Simulation summary

* a-SiO₂ with a surface OH coverage of 4.1 per nm², reaction O-H* + Ru(EtCp)2 → O-Ru(EtCp)* + EtCpH (Ru(EtCp)2 = bis(ethylcyclopentadienyl)ruthenium) at a full inhibitor layer of acetic acid (bound by AcOH + OH* → C2H3O2* + H2O; 3.4 per nm²), 1.45 nm² surface unit cell, gas-phase pressure of 10 Pa: transition-state theory on ωB97M-V//r²SCAN+rVV10 (remark: not checked against measurements; one patch of a glass that a learned potential made; the slab has a lower form; with estimated vibrations) base-10 logarithm of the per-site net rate in s⁻¹ at 150 °C, assuming no competing reactions -33.0, base-10 logarithm of the per-site net rate in s⁻¹ at 250 °C, assuming no competing reactions -27.4, base-10 logarithm of the per-site net rate in s⁻¹ at 350 °C, assuming no competing reactions -23.5
* Ru(0001) (clean surface), reaction HfCp(NMe2)3 → Hf(C5H5)(NMe2)2* + NMe2* (HfCp(NMe2)3 = (cyclopentadienyl)tris(dimethylamido)hafnium) at a full inhibitor layer of methanesulfonic acid (bound by MeSO3H → CH3SO3* + ½ H2; 5.7 per nm²), 1.57 nm² surface unit cell, gas-phase pressure of 10 Pa: transition-state theory on rev-vdW-DF2//r²SCAN+rVV10 (remark: not checked against measurements; a structure isn't fully relaxed; an inhibitor lifts off the surface, over an unknown barrier; from a constrained structure, not a true saddle; includes a rearrangement of the surface; its electronic state is in doubt; the final products' energy is unknown; the inhibitors move aside, over an unknown barrier; with estimated vibrations) base-10 logarithm of the per-site net rate in s⁻¹ at 150 °C, assuming no competing reactions -50.5, base-10 logarithm of the per-site net rate in s⁻¹ at 250 °C, assuming no competing reactions -42.2, base-10 logarithm of the per-site net rate in s⁻¹ at 350 °C, assuming no competing reactions -36.5